First-principles data

## aqueous reaction Si(NH2)2(OH)-N(SiH3)2 + HF + H3O⁺ (Si–N cleavage, silicon nitride cluster model), 3 additional explicit water molecules, 1 M preassociated etchant, associative pathway
PBE0-D3(BJ)/SMD//B3LYP-D4 results
remark: this method missed its lab check
Gibbs energy of the reactant complex relative to the separated reactants (25 °C): -21.7 kJ/mol
Gibbs energy of the first transition state relative to the separated reactants (Si-F forms and H transfer, 25 °C): -8.3 kJ/mol
Gibbs energy of the first intermediate relative to the separated reactants (adduct, 25 °C): -44.4 kJ/mol
Gibbs energy of the second transition state relative to the separated reactants (2 H transfers, 25 °C): -46.3 kJ/mol
Gibbs energy of the second intermediate relative to the separated reactants (adduct, 25 °C): -93.2 kJ/mol
Gibbs energy of the third transition state relative to the separated reactants (Si-O forms, 25 °C): -65.4 kJ/mol

## hydrolytic Si–N scission by the acid H3O⁺(aq) in a Si(NH2)F2-N(SiH3)2 cluster representing silicon nitride, with 3 extra explicit water molecules and 1 M etchant, via an associative route
ωB97M-V/SMD//B3LYP-D4 results
remark: this method missed its lab check; the change with temperature is unreliable; ωB97M-V's Si-N barriers are far below those from measured etch rates
Gibbs energy barrier at 80 °C (largest rise from the reactants or any minimum reached first): 46.7 kJ/mol
log10 of the Eyring rate per bond in s⁻¹ (80 °C, 1 mol/L of etchant): 6.0
Gibbs energy barrier at 160 °C (largest rise from the reactants or any minimum reached first): 62.2 kJ/mol
log10 of the Eyring rate per bond in s⁻¹ (160 °C, 1 mol/L of etchant): 5.5

## (In, Cl) co-doped anatase TiO2 (1 In_Ti + 1 Cl_O in 8 f.u.), most stable of the configurations tested, unstressed P1 structure, axes as in ideal anatase with a ≤ b, single-domain constant-strain values at 0 K
r²SCAN+rVV10 with PBEsol's Born charges and ε∞ results
remark: this method missed its lab check; functionals give different forms of the anatase cell; functionals disagree on how polar it is
mean static permittivity: 22.8
static permittivity along a: 31.6
static permittivity along b: 17.1
static permittivity along c: 19.5

## isolated neutral Cu–W diatomic system, ΔE = E_pair − ΣE_atom, lowest electronic state identified
scalar-relativistic LDA results
remark: not checked against measurements; lacks spin-orbit coupling, which matters here
interaction energy (1 Å apart): 144.0 eV
interaction energy (1.1 Å apart): 87.15 eV
interaction energy (1.2 Å apart): 52.66 eV
interaction energy (1.3 Å apart): 31.63 eV
interaction energy (1.4 Å apart): 18.69 eV
interaction energy (1.5 Å apart): 10.60 eV

## silicon (100) surface (2×1) whose dimers each carry one hydrogen atom and one OH group, with all the groups on the same side of the row, C atom (in C3H7O; bonded to H, O and 2 C) of reacted acetone (turned into C3H7O (with H from the slab, on Si)), coverage 0.85 × 10¹⁴ cm⁻²
r²SCAN ΔSCF on r²SCAN+rVV10 geometries results
remark: not checked against measurements; other products may be lower
core-level C 1s binding-energy shift (relative to C bonded to O and 2 C in gaseous acetone): -3.06 eV
initial-state part of the C 1s shift (relative to C bonded to O and 2 C in gaseous acetone): -0.89 eV
final-state (screening) part of the C 1s shift (relative to C bonded to O and 2 C in gaseous acetone): -2.17 eV

## ordered Hf0.5Zr0.5O2 [No. 7], Ti_Hf, polar orthorhombic phase, Hf and Zr in alternate (001) planes, charge +2, spin 1, about C1 symmetry, nucleus: O with 2 Zr at 2.19 to 2.31 Å, 1 Ti at 2.21 Å and 1 O at 2.49 Å, with the most spin
PBEsol on HSE06 geometries results
remark: a lower, rearranged state exists
isotropic ¹⁷O hyperfine coupling a: -11.4 MHz
axial ¹⁷O hyperfine coupling b (A∥ = a + 2b): -42.7 MHz
quadrupole coupling eQVzz/h of ¹⁷O: -8.26 MHz
net spin on the atom (in its Voronoi cell): 0.590 electrons

## dissociation of adsorbed CH2C(C)C(C)CHO into adsorbed CH2C(C)C(C)CO and H on Ru(0001)
optB88-vdW//rev-vdW-DF2 results
remark: not checked against measurements
reaction energy (each species adsorbed separately): 0.19 eV

## aqueous cleavage of the Si-O bond of Si(CH3)3-OSi(CH3)2(OSi(CH3)3) by acid hydrolysis with H3O⁺, microsolvated by 3 additional H2O, c(etchant) = 1 mol/L, direct path without an adduct
ωB97M-V/SMD//B3LYP-D4 results
remark: this method missed its lab check; probably too high, as the hydronium must stay beside the bond
electronic energy of the reactant complex relative to the separated reactants: -48.4 kJ/mol
electronic energy of the transition state relative to the separated reactants (Si-O forms and Si-O breaks): 27.8 kJ/mol
electronic energy of the product complex relative to the separated reactants: -30.1 kJ/mol

## gaseous RuCp(allyl), name: (allyl)(cyclopentadienyl)ruthenium
binary-encounter-Bethe (BEB) theory on Hartree-Fock orbitals with an ωB97M-V threshold results
remark: not checked against measurements; Hartree-Fock's electronic state may differ from DFT's
total electron-impact ionization cross section at 8 eV: 0.298 Å²
total electron-impact ionization cross section at 10 eV: 0.989 Å²
total electron-impact ionization cross section at 12 eV: 2.48 Å²
total electron-impact ionization cross section at 15 eV: 4.98 Å²
total electron-impact ionization cross section at 20 eV: 9.88 Å²
total electron-impact ionization cross section at 30 eV: 17.1 Å²

## elementary step SiI3N(C(CH3)(NCH3))(CH3)* → SiI3* + Me-amd* on the silicon-terminated (111) surface of NiSi2, Me-amd: N,N'-dimethylacetamidinate
rev-vdW-DF2 results
remark: this method missed its lab check; only an estimate, as no saddle converged
energy of the transition state relative to the gas-phase reactant: -0.66 eV

## amorphous In-Ga oxide (In:Ga = 3:1), O atom (bonded to 1 In and 2 Ga at 1.85 to 2.03 Å), defect-free, quenched sample 4
r2SCAN meta-GGA results
remark: such values missed their lab check; a learned potential made the glass
quadrupole coupling C_Q of ¹⁷O: 6.15 MHz
field-gradient asymmetry η: 0.44

## bare (110) face of RuAl, Mo atom (in Cl2MoO2; bonded to 2 O and 2 Cl, and to 2 Ru of the surface) of reacted MoO2Cl2 (split into Cl2MoO (on Al and Ru) and O (on Al and Ru)), coverage 1.00 × 10¹⁴ cm⁻²
r²SCAN+rVV10 results
remark: other products may be lower
shortest bond length Mo-O: 1.80 Å
longest bond length Mo-O: 2.21 Å
shortest bond length Mo-Cl: 2.29 Å
longest bond length Mo-Cl: 2.37 Å
shortest bond length Mo-Ru (to the surface): 2.36 Å
longest bond length Mo-Ru (to the surface): 2.75 Å

## aqueous conversion of [Ce(C2H3O2)(OH)(H2O)5]⁺ (distorted dodecahedral, doublet, ligand bound by 2 carboxyl O) to [Ce(C2H3O2)(OH)(H2O)4]⁺ (pentagonal bipyramidal, doublet, ligand bound by 2 carboxyl O), balanced by liquid water; ligand, in any protonation state: acetate
ωB97M-V/SMD//B3LYP-D4 with no outer waters results
remark: not checked against measurements
standard Gibbs energy change at 25 °C: 2.0 kJ/mol

## amorphous In-Ga-Zn oxide (In:Ga:Zn = 3:1:2), O atom (bonded to 3 In and 1 Zn at 2.01 to 2.19 Å), defect-free, quenched sample 5
HSE06 on r²SCAN geometries results
remark: such values missed their lab check; a learned potential made the glass; the sign means little, as η is near 1
quadrupole coupling C_Q of ¹⁷O: 2.37 MHz

## O-site F in amorphous Ga-Zn mixed oxide ([Ga]:[Zn] = 1:1), at an O site with original bond lengths of 1.84 and 1.86 Å (Ga–O) and 1.94 Å (Zn–O), E_F at the CBM, relative to ½F2 and ½O2
HSE06 (relaxed in HSE06) results
remark: a learned potential made the glass; not checked against measurements; one site in one model
formation energy (charge +1): 0.07 eV
formation energy (charge -1): 0.75 eV

## amorphous SiO2 surface bearing 4.1 OH groups per nm², bis(tert-butylimido)bis(dimethylamido)molybdenum adsorbed on a full inhibitor layer of trimethoxy(propyl)silane (bound by Si(nPr)(OMe)3 + H* → SiC5H13O2* + CH4O; 2.8 per nm²), less one molecule per cell,, 1.45 nm² periodic slab model
HSE06-D3(BJ)//r²SCAN+rVV10 results
remark: not checked against measurements; one patch of a glass that a learned potential made; the slab has a lower form
molecular adsorption energy (negative if bound): -1.00 eV

## gas-phase reaction AsMe2(nPr) → AsMe2 + nPr
PBE0-D3(BJ) results
As-C distance to the leaving ligand in the reactant: 1.970 Å
total Wiberg-Mayer bond order to the leaving ligand: 0.95
relaxed force constant of the bond that breaks: 239 N/m
Bader charge on the leaving ligand in the reactant: -0.28 e
electronic dissociation energy to unrelaxed fragments: 301 kJ/mol

## gaseous CuO, name: copper monoxide
ωB97M-V//ωB97X-D3(BJ) results
ground-state spin multiplicity: 2

## clean GaN(11-20), reaction N2H4(g) → N2H3* + H* (dissociative adsorption; N2H3 goes to the Ga atom and H to the N atom) at two bonded surface atoms (bare Ga and bare N), 1.14 nm² cell
r²SCAN+rVV10 results
remark: not checked against measurements
adsorption energy before reaction (negative if bound): -2.15 eV
reaction energy (from the separated reactants to the product): -2.13 eV

## aqueous half-reaction [Co(OH)(H2O)5]²⁺ + e⁻ ⇌ [Co(OH)(H2O)5]⁺
PBE0-D3(BJ)/SMD//B3LYP-D4 with 12 explicit outer waters results
remark: the method's mean absolute error on like measurements is 0.19 V
standard reduction potential vs SHE: 1.72 V

## amorphous InGaZnO_x (In/Ga/Zn molar ratio 1/1/2), O atom (bonded to 1 In, 1 Ga and 2 Zn; 2.62 Å from the defect) at interstitial H (charge -1; as H on metal; nearest metals Zn at 1.7 Å, Zn at 1.8 Å, Ga at 2.2 Å, Zn at 2.9 Å and Zn at 3.1 Å)
r2SCAN meta-GGA results
remark: not checked against measurements; a learned potential made the glass; usually not the lowest form at this charge; includes a lasting rearrangement of the glass; without the cell's charged background, about 0.2 eV higher per unit of positive charge; with the core hole its sign may differ
initial-state O 1s binding-energy shift (relative to its element's mean in the defect-free film): 0.01 eV
initial-state O 1s binding-energy shift (relative to the same atom without the defect): -0.09 eV

## protonolysis channel of the gas-phase TiF4 + CH3CH(CH3)OH reaction leading to Ti(CH3CH(CH3)O)F3 + HF
ωB97X-D3(BJ) results
Ti-O distance (new bond in the first product): 1.74 Å
Ti-O Mayer bond order (new bond in the first product): 1.10
Hirshfeld charge on the Ti in the first product: 0.75 e
H-F distance (new bond in the second product): 0.93 Å
H-F Mayer bond order (new bond in the second product): 0.97

## 4H-silicon carbide, Vac_Si-N_C complex, 4H polytype, charge 0, spin 3/2, on the hexagonal site of C and the quasi-cubic site of Si, about Cs symmetry, nucleus: C with 4 Si at 1.88 to 1.90 Å, 2.92 Å from the atom with the most spin, mean of 3 alike
DD-PBE0 on HSE06 geometries results
remark: a state with opposed spins is lower; not HSE06's ground state
isotropic ¹³C hyperfine coupling a: 6.71 MHz
axial ¹³C hyperfine coupling b (A∥ = a + 2b): 1.71 MHz
net spin on the atom (in its Voronoi cell): 0.046 electrons

## vapor-phase conversion of W(CO)5 into WHCl(CO)5 via HCl oxidative addition
ωB97M-V//ωB97X-D3(BJ) results
remark: this method missed its lab check on transition metals' reaction enthalpies
reaction enthalpy at 298 K: -122.9 kJ/mol
Gibbs energy of reaction at 100 °C and 1 bar: -73.0 kJ/mol
Gibbs energy of reaction at 200 °C and 1 bar: -59.5 kJ/mol
Gibbs energy of reaction at 300 °C and 1 bar: -46.0 kJ/mol
Gibbs energy of reaction at 400 °C and 1 bar: -32.6 kJ/mol